Calculated properties

Q: What does r2SCAN+rVV10 give for BaAg2SnAs (space group I4mm)?
A: The Vzz at the Ba nucleus is 1.28 ×10²¹ V/m², the barium electric field gradient (EFG) asymmetry parameter is 0.00, the size of the Ba NMR quadrupolar coupling CQ is 7.28 MHz, the maximum barium nuclear quadrupole resonance (NQR) frequency is 3.64 MHz, the Vzz at the Ag nucleus is -1.82 ×10²¹ V/m² and the silver electric field gradient (EFG) asymmetry parameter is 0.53.